- W2SnS4Se2, sheet: LAK (remark: doubtful) electron affinity 4.97 eV
- ScIrCoIn [F-43m], Y substituting for Sc, 1 in 8: r2SCAN DOS within ~0.4 eV of EF 0.380 states/eV per atom